First-principles data

We ran DFT-r2SCAN on the GaCr3N (110) surface (P-4m2) (terminated by a half layer of Cr over CrGaN) and found that its work function φ is 4.17 eV. When the Heusler GaNi2Sc (100) surface (terminated by ScGa over 2 Ni) is calculated with DFT-r2SCAN, the work function φ is 3.47 eV. We ran DFT-r2SCAN on the PtNi (112) surface (I41/amd) (terminated by PtNi over PtNi) and found that its work function φ is 5.15 eV. When the (101) surface of YPd2Ge2 (I4/mmm) (ending in Pd over Ge) is calculated with DFT-r2SCAN, the work function φ is 4.81 eV. When the Co5Ta3B2 (001) surface (P4/mbm) (terminated by 5 Co over Ta3B2) is calculated with DFT-r2SCAN, the work function φ is 4.66 eV. When the NiSi3P3 (100) surface (P21) (terminated by a half layer of Si over 2 P) is calculated with DFT-r2SCAN, the work function φ is 5.06 eV. When the (0001) surface of HfRu3Ga2 (P-3m1) (ending in Ru over Ga) is calculated with DFT-r2SCAN, the work function φ is 4.58 eV. When the InP4N7 (100) surface (Pmn21) (terminated by P over N) is calculated with DFT-r2SCAN, the work function φ is 6.38 eV. When the ZnIrRhTi (110) surface (F-43m) (terminated by ZnIrRhTi over ZnIrRhTi) is calculated with DFT-r2SCAN, the work function φ is 4.66 eV. When the InCo2Zr2 (110) surface (P4/mbm) (terminated by a half layer of In over Zr) is calculated with DFT-r2SCAN, the work function φ is 4.03 eV. We ran DFT-r2SCAN on the GaPdYb (100) surface (Pnma) (terminated by Yb over Ga) and found that its work function φ is 2.64 eV. When the Ni7Co2 (10-10) surface (P-31m) (terminated by a half layer of Ni over CoNi2) is calculated with DFT-r2SCAN, the work function φ is 4.52 eV. When the (010) surface of Hf4Al11Si (Pmmm) (ending in Hf2Al5Si over Hf2Al6) is calculated with DFT-r2SCAN, the work function φ is 4.14 eV. We ran DFT-r2SCAN on the CsCl-type AuY (100) surface (terminated by Au over Y) and found that its work function φ is 4.38 eV. When the Ag2Sr3 (01-12) surface (R-3) (terminated by Sr over Ag) is calculated with DFT-r2SCAN, the work function φ is 2.73 eV. We ran r2SCAN+rVV10 on the Sc2YTe4 (001) surface (C2/m) (terminated by a half layer of Sc over Te) and found that its work function φ is 3.65 eV. We ran DFT-r2SCAN on the PtPdCaGe2 (001) surface (P4/nmm) (terminated by Ca over Pt) and found that its work function φ is 2.23 eV. We ran DFT-r2SCAN on the PtPd2Co (001) surface (P4mm) (terminated by Pd over Co) and found that its work function φ is 4.76 eV. When the (111) surface of Heusler Ni2HfAl (Fm-3m) (ending in Ni over Al) is calculated with DFT-r2SCAN, the work function φ is 4.15 eV. We ran DFT-r2SCAN on the hexagonal Ni3N (11-21) surface (terminated by a half layer of N over 3 Ni) and found that its work function φ is 5.12 eV. We ran DFT-r2SCAN on the Cu5Ca (10-11) surface (P6/mmm) (terminated by a half layer of Cu over CaCu2) and found that its work function φ is 3.48 eV. When the Au2SrGe2 (001) surface (I4/mmm) (terminated by a half layer of Au over Ge) is calculated with DFT-r2SCAN, the work function φ is 4.66 eV. We ran DFT-r2SCAN on the Ga4Au2Sc3 (31-3) surface (C2/m) (terminated by Ga4Au2Sc3 over Ga4Au2Sc3) and found that its work function φ is 4.45 eV. When the Ta5Ge3 (110) surface (I4/mcm) (terminated by 2 Ta over Ge) is calculated with DFT-r2SCAN, the work function φ is 4.04 eV.